An In atom (neighbours O at 2.09, 2.12, 2.14 and 2.20 Å; nearest metal Zn at 3.14 Å; 1.98 Å from the defect) at an O vacancy holding one H (charge 0; as H on metal; the missing O was bonded to 2 In and 1 Zn; nearest metals In at 2.0 Å, In at 2.0 Å, Zn at 2.2 Å, Ga at 2.9 Å and Ga at 3.0 Å) in glassy InGaZnO4 was studied in DFT (r2SCAN) (remark: a learned potential made the glass; it may ionize in a larger cell; this form is never the stable one in HSE06), where its s contribution to the local spin moment in the PAW sphere equals 0.045 electrons, its p spin population ρp inside the atom's PAW sphere equals 0.031 electrons and its on-site d spin population (PAW sphere) equals 0.012 electrons.
Within HSE06 on r²SCAN geometries, an H atom (neighbours Ga at 1.64 Å (which has 4 O), In at 2.14 Å (5 O); nearest O at 2.49 and 2.56 Å) at an O vacancy with one H 3.2 Å away (charge 0; as H on metal; the missing O was bonded to 1 In and 2 Ga; the metals nearest to the vacant site are In at 1.6 Å, Ga at 2.0 Å, Ga at 2.7 Å, Ga at 3.5 Å and In at 3.7 Å) in a-In-Ga-O (cation ratio In:Ga = 1:1) (remark: a learned potential made the glass; this form is never the stable one in HSE06) is found to have a s contribution to the local spin moment in the PAW sphere of 0.003 electrons.
Within DFT (r2SCAN), a Zn atom (neighbours O at 2.01, 2.01, 2.01 and 2.01 Å; nearest metal Zn at 2.72 Å; 6.38 Å from the defect) at an O vacancy holding one H (charge 0; as H on metal; the missing O was bonded to 2 Ga and 1 Zn; nearest metals Ga at 1.8 Å, Ga at 1.9 Å, Zn at 3.3 Å, Ga at 3.3 Å and Ga at 3.3 Å) in a-Ga-Zn-O (cation ratio Ga:Zn = 2:1) (remark: a learned potential made the glass; the structure isn't a minimum in HSE06; it may ionize in a larger cell; this form is never the stable one in HSE06) is found to have a s contribution to the local spin moment in the PAW sphere of 0.006 electrons, a p spin population ρp inside the atom's PAW sphere of 0.002 electrons and an on-site d spin population (PAW sphere) of 0.000 electrons.
Within HSE06 on r²SCAN geometries, a Ga atom (neighbours O at 1.81, 1.84, 1.87 and 1.87 Å; nearest metal Zn at 2.84 Å; 4.39 Å from the defect) at an O vacancy holding one H (charge 0; as H on metal; the missing O was bonded to 1 In, 1 Ga and 1 Zn; nearest metals Ga at 2.1 Å, Zn at 2.2 Å, In at 2.2 Å, Zn at 3.3 Å and Zn at 3.5 Å) in amorphous oxide with a metal composition of In:Ga:Zn = 1:3:6 (remark: a learned potential made the glass; it may ionize in a larger cell; this form is never the stable one in HSE06) is found to have a s contribution to the local spin moment in the PAW sphere of 0.004 electrons, a p spin population ρp inside the atom's PAW sphere of 0.003 electrons and an on-site d spin population (PAW sphere) of 0.001 electrons.
Within HSE06 on r²SCAN geometries, an In atom (neighbours O at 2.11, 2.15, 2.18, 2.19, 2.20 and 2.30 Å; nearest metal In at 3.16 Å; 5.14 Å from the defect) at an O vacancy holding one H (charge 0; as H on metal; the missing O was bonded to 2 In and 1 Ga; nearest metals In at 2.1 Å, Ga at 2.2 Å, In at 2.4 Å, Zn at 3.8 Å and In at 3.9 Å) in amorphous oxide with a metal composition of In:Ga:Zn = 10:1:1 (remark: a learned potential made the glass; it may ionize in a larger cell; this form is never the stable one in HSE06) is found to have a s contribution to the local spin moment in the PAW sphere of 0.002 electrons, a p spin population ρp inside the atom's PAW sphere of 0.000 electrons and an on-site d spin population (PAW sphere) of 0.000 electrons.
Within HSE06 on r²SCAN geometries, an O atom (neighbours Ga at 1.84 Å (which has 3 O), Ga at 1.88 Å (4 O), Zn at 2.02 Å (4 O); 3.26 Å from the defect) at an O vacancy with one H 3.9 Å away (charge 0; as H on metal; the missing O was bonded to 2 Ga and 1 Zn; the metals nearest to the vacant site are Zn at 1.4 Å, Ga at 1.9 Å, Ga at 2.3 Å, Zn at 3.1 Å and Zn at 3.7 Å) in amorphous oxide with a metal composition of In:Ga:Zn = 1:3:2 (remark: a learned potential made the glass; this form is never the stable one in HSE06) is found to have a s contribution to the local spin moment in the PAW sphere of 0.004 electrons and a p spin population ρp inside the atom's PAW sphere of 0.051 electrons.
A Ga atom (neighbours O at 1.85, 1.87 and 1.89 Å; nearest metal Zn at 2.87 Å; 1.76 Å from the defect) with the most spin in its sphere at an O vacancy with one H 2.5 Å away (charge 0; as H on metal; the missing O was bonded to 1 In, 1 Ga and 2 Zn; the metals nearest to the vacant site are Ga at 1.8 Å, Zn at 2.1 Å, In at 2.4 Å, Zn at 2.5 Å and Ga at 3.3 Å) in amorphous oxide with a metal composition of In:Ga:Zn = 1:1:4 was studied in HSE06 on r²SCAN geometries (remark: a learned potential made the glass; this form is never the stable one in HSE06), where its s contribution to the local spin moment in the PAW sphere equals 0.095 electrons, its p spin population ρp inside the atom's PAW sphere equals 0.110 electrons and its on-site d spin population (PAW sphere) equals 0.010 electrons.
Within DFT (r2SCAN), a Ga atom (neighbours O at 1.86, 1.89 and 1.92 Å; nearest metal Ga at 3.03 Å; 1.66 Å from the defect) with the most spin in its sphere at an O vacancy with one H 3.7 Å away (charge 0; as H on metal; the missing O was bonded to 3 Ga; the metals nearest to the vacant site are Ga at 1.7 Å, In at 2.2 Å, In at 2.3 Å, In at 3.0 Å and Ga at 3.4 Å) in a-In-Ga-O (cation ratio In:Ga = 1:2) (remark: a learned potential made the glass; this form is never the stable one in HSE06) is found to have a s contribution to the local spin moment in the PAW sphere of 0.102 electrons, a p spin population ρp inside the atom's PAW sphere of 0.097 electrons and an on-site d spin population (PAW sphere) of 0.006 electrons.
Within HSE06 on r²SCAN geometries, a Ga atom (neighbours O at 1.82, 1.84, 1.84 and 1.84 Å; nearest metal In at 2.97 Å; 4.52 Å from the defect) at an O vacancy (charge +1; the missing O was bonded to 2 Ga and 1 Zn; nearest metals Ga at 1.7 Å, Zn at 1.7 Å, Ga at 2.9 Å, Ga at 3.1 Å and Ga at 3.3 Å) in amorphous oxide with a metal composition of In:Ga:Zn = 1:4:1 (remark: a learned potential made the glass; this form is never the stable one in HSE06) is found to have a s contribution to the local spin moment in the PAW sphere of 0.003 electrons, a p spin population ρp inside the atom's PAW sphere of 0.003 electrons and an on-site d spin population (PAW sphere) of 0.001 electrons.
A Zn atom (neighbours O at 1.90, 1.98 and 2.01 Å; nearest metal Zn at 2.72 Å; 1.9 Å from the defect) with the most spin in its sphere at an O vacancy with one H 4.0 Å away (charge 0; as H on metal; the missing O was bonded to 4 Zn; the metals nearest to the vacant site are Zn at 1.7 Å, Zn at 1.9 Å, Zn at 2.0 Å, In at 2.5 Å and Zn at 3.2 Å) in amorphous oxide with a metal composition of In:Ga:Zn = 5:1:6 was studied in HSE06 on r²SCAN geometries (remark: a learned potential made the glass; it may ionize in a larger cell; this form is never the stable one in HSE06), where its s contribution to the local spin moment in the PAW sphere equals 0.060 electrons, its p spin population ρp inside the atom's PAW sphere equals 0.054 electrons and its on-site d spin population (PAW sphere) equals 0.003 electrons.
Within HSE06 on r²SCAN geometries, a Ga atom (neighbours O at 1.83, 1.84 and 1.89 Å; H at 1.63 Å; nearest metal In at 2.94 Å; 1.63 Å from the defect) at an O vacancy holding one H (charge 0; as H on metal; the missing O was bonded to 2 In and 1 Ga; nearest metals Ga at 2.0 Å, In at 2.1 Å, In at 2.2 Å, In at 3.2 Å and Zn at 3.3 Å) in amorphous oxide with a metal composition of In:Ga:Zn = 1:2:1 (remark: a learned potential made the glass; it may ionize in a larger cell; this form is never the stable one in HSE06) is found to have a s contribution to the local spin moment in the PAW sphere of 0.021 electrons, a p spin population ρp inside the atom's PAW sphere of 0.029 electrons and an on-site d spin population (PAW sphere) of 0.004 electrons.
Within HSE06 on r²SCAN geometries, an In atom (neighbours O at 2.05, 2.11, 2.11, 2.12 and 2.13 Å; nearest metal Zn at 2.94 Å; 5.02 Å from the defect) at an O vacancy with one H 3.4 Å away (charge 0; as H on metal; the missing O was bonded to 2 Ga and 1 Zn; the metals nearest to the vacant site are Ga at 1.3 Å, Ga at 2.0 Å, Zn at 2.6 Å, Zn at 3.1 Å and Zn at 3.4 Å) in amorphous In-Ga-Zn oxide (In:Ga:Zn = 1:1:2) (remark: a learned potential made the glass; this form is never the stable one in HSE06) is found to have a s contribution to the local spin moment in the PAW sphere of 0.003 electrons, a p spin population ρp inside the atom's PAW sphere of 0.003 electrons and an on-site d spin population (PAW sphere) of 0.001 electrons.